First-principles data

Q: What does PBEsol at r2SCAN's lattice give for the N-Sn pair (N_Si–Sn_Si) in Si (charge -1, Cs but nearly C3v symmetry, local vibrational mode: the highest of 2)?
A: The ω_harm (64-site cell, 1 k-point) is 664 1/cm.